Computed values

* orthorhombic scandium(III) sulfide [Fddd, No. 70], La_Sc (site 2 of 2), 1 in 16: PET-MAD-S 1.6 (machine-learned potential) substitution energy 0.04 eV
* V5S8 [C2/m], Ag substituting for V (site 3 of 3), 1 in 10: PBEsol (remark: doubtful) substitution energy 3.62 eV